Simulation summary

GaInP2 (space group P3m1), -4.5% biaxial strain in the (0001) plane, other dimensions held
functional: PBEsol
energy relative to the unstrained cell: 56.62 meV/atom
mean in-plane stress, positive in tension: -9.647 GPa

BaMg2Si2O7 (space group C2/c), +4.5% biaxial strain in the (001) plane
functional: PBEsol
energy relative to the unstrained cell: 9.771 meV/atom
mean in-plane stress, positive in tension: 1.709 GPa

LaZrN2 (space group P4/mmm)
functional: r2SCAN
volume: 15 Å³/atom

CrBaS2 (space group P4/nmm), -3% biaxial strain in the (001) plane
functional: TM
volume: 22 Å³/atom

TaAu2 (space group P6/mmm)
functional: PBEsol
lowest optical phonon at the zone centre (negative if imaginary): 40.92 cm⁻¹

Sc2YS3 (space group P-3m1), -3% uniaxial strain along [11-20]
functional: r2SCAN
lattice constant a: 3.753 Å
lattice constant c: 9.354 Å
density: 4.080 g/cm³
mean distance to the nearest neighbour: 2.624 Å
shortest distance from S to its first shell of neighbours: 2.600 Å
longest distance from S to its first shell of neighbours: 2.743 Å

AlRu7 (space group Fm-3m), +4.5% shear strain between [110] and [001]
functional: r2SCAN
mean distance to the nearest neighbour: 2.640 Å
shortest distance from Ru to its first shell of neighbours: 2.640 Å
longest distance from Ru to its first shell of neighbours: 2.725 Å

Ba2SH2 (space group I4/mmm), on the lattice of Ra2SH2
functional: PBEsol
onset of strong absorption (10 per μm): 3.046 eV
reflectance at 589 nm: 18.74 %
refractive index at 589 nm: 2.527
extinction coefficient at 589 nm: 0.001
refractive index at 193 nm: 1.519
extinction coefficient at 193 nm: 1.477